Q: What does DFT (LDA) give for cubic Mg1 Pd4 Y1 [F4̄3m]?
A: The energy of formation is -0.72 eV/atom.